First-principles data

crystal, space group, functional, result
CsAg2As, R-3m, DFT-PBE, volumetric mass density 5.56 g/cm³; decomposition energy (negative if stable) 143 meV per atom; cohesion energy 2.30 eV per atom; N(EF) 0.20 per eV per atom
NiAs-type IrSb, -, r²SCAN+rVV10, volumetric mass density 13.47 g/cm³; decomposition energy (negative if stable) 100 meV per atom; cohesion energy 5.42 eV per atom; N(EF) 0.44 per eV per atom
Na2Sr2PbO5, C2, DFT-r2SCAN, formation energy per atom -2.06 eV per atom
Sr2Be5P7, P-4m2, DFT-r2SCAN, formation energy per atom -0.51 eV per atom